amorphous SiO2 surface with a Si-CH3 density of 4.1 nm⁻², reaction Mo(CO)6 → Mo(CO)5* + CO, 1.45 nm² cell, gas at 10 Pa
functional: transition-state theory on ωB97M-V//r²SCAN+rVV10
remark: r2SCAN+rVV10 missed its lab check on sticking probabilities; may include the release of crowding strain; one patch of a glass that a learned potential made; the slab may have a lower form
Arrhenius activation energy of the reaction from the adsorbed state (250 °C): 1.23 eV
log10 of the rate constant of the reaction from the adsorbed state in s⁻¹ (250 °C): 1.9
log10 of the reverse rate constant in s⁻¹ (250 °C): 8.7
log10 of the reaction probability per collision (250 °C): -10.2